First-principles data

crystal; system; theory; remark; Ni 2p3/2 chemical shift from nickel bonded to 4 C in the free Ni(CO)4 molecule, vacuum-referenced by adding the adsorbate-free surface's work function [eV]
bare (010) surface of NiSi (space group Pnma, b < a and b < c); Ni atom (bonded to 8 C) of intact adsorbed NiCp2, adsorbed at a surface density of 0.89 × 10¹⁴ per cm²; RPBE ΔSCF on r2SCAN+rVV10 geometries; "not checked against measurements; the thin slab distorts; the surface is metastable, as it has a lower form; partly dissociated, with a bond stretched by over 18%; a charge-transfer final state, so the main line may lie higher; less sure for a transition metal in a compound"; -3.88